First-principles data

Within DFT (PBEsol), orthorhombic WZnCdO4 in #26 is found to have a volume of 11.6 Å³ per atom.
Within MACE-MPA-0 (machine-learned potential), Zn2Cd2O3S in P4/mmm is found to have a volume of 13.9 Å³ per atom.
hexagonal InAlN2 in #187 was studied in PBE+D3(BJ), where its volume equals 17.4 Å³ per atom.
tetragonal TiSnPb2O6 in #99 was studied in DFT (r2SCAN), where its volume equals 13.3 Å³ per atom.
trigonal AlB5N4P2 in #156 (at 1 GPa) was studied in rev-vdW-DF2, where its volume equals 10.7 Å³ per atom.
Within DFT (PBEsol), rhombohedral PbCo3MnSi3 in #146 is found to have a volume of 12.6 Å³ per atom.
rhombohedral CoIr in #166 (+1% biaxial strain in the (0001) plane) was studied in MACE-MPA-0 (machine-learned potential), where its volume equals 13.2 Å³ per atom.
Within PET-MAD-S 1.6 (machine-learned potential), trigonal Al3InN3As in #156 is found to have a volume of 14.1 Å³ per atom.